{"formula": "CaCu5-type LaNi5", "sg": "P6/mmm", "case": "(11-20) surface", "xc": "DFT (r2SCAN)", "surface energy σ [J/m²]": 1.90}
{"formula": "tetragonal La3Ni2B2N3", "sg": "I4/mmm, #139", "case": "(1 1 2) surface, spin-paired calculation", "xc": "DFT (r2SCAN)", "surface energy σ [J/m²]": 0.98}
{"formula": "rhombohedral Bi2CoFeO6", "sg": "R3, #146", "case": "(02-21) surface", "xc": "DFT (r2SCAN)", "surface energy σ [J/m²]": 1.05}
{"formula": "orthorhombic Tl4SI2", "sg": "Pbam, #55", "case": "(1 0 0) surface", "xc": "r2SCAN+rVV10", "surface energy σ [J/m²]": 0.23}